DFT results

[PBEsol] PtSrSb in P-6m2, -0.75% biaxial strain in the (0001) plane: density of states within about 0.2 eV of the Fermi level = 0.481 states/eV per atom, mean Fermi velocity = 6.259 10⁵ m/s, energy relative to the unstrained cell = 1.887 meV/atom, mean in-plane stress, positive in tension = -1.608 GPa